First-principles data

Q: What does DFT-r2SCAN give for a (100) slab of palladium dioxide (PdO2) (Pnnm) (top layer O, then Pd, from the bulk band edges)?
A: The electron affinity χ is 6.94 eV.